* AlZn2Ti5 (100) surface (I4/mmm), 9.9 Å film: HSE06 WF 3.95 eV
* Ni3Sc2Si (10-10) surface (P6_3/mmc), 12.8 Å film: r2SCAN+rVV10 WF 3.77 eV
* Sb2AsS2, neutral V_As defect in a sheet, 30-atom cell: PBEsol WF 3.83 eV
* ZnCoIr2, thin (110)-oriented layer, about 8 Å thick, with Fe for the outermost Co: N12 WF 4.73 eV
* Ni5Ir (10-10) surface (P-62m), 11.3 Å film: LDA WF 4.78 eV
* RhMo5Nb6 (001) surface (Immm), 20.3 Å film: HSE06 WF 4.60 eV
* La3GaO (P4/mmm), (110) surface, 8.0 Å film: HSE06 WF 2.69 eV
* ZnHf5 (110) surface (P4/mmm), 8.9 Å film: HSE06 WF 4.01 eV